First-principles data

Q: What does optB86b-vdW give for Al6MnSi2 (space group P-62m, No. 189)?
A: The calculated bandgap energy is 0.00 eV.